Formula & Space group & System & Method & Calculated minimum direct band gap [eV] \\
\hline
In$_{2}$TeS$_{4}$ & C2/m, #12 & -2.25% isotropic strain within the (001) plane & RS-DDH & 2.196 \\
SrZnOTe & P63mc & - & DD-RSH-CAM & 3.292 \\
Sr$_{2}$HgO$_{2}$Cl$_{2}$ & C2/m, #12 & +1% isotropic strain within the (001) plane & TASK & 5.251 \\
GaAl$_{3}$BAs$_{5}$ & R3m, #160 & under biaxial strain of -2.25% in the (0001) plane, other dimensions fixed & AM05 & 0.357 \\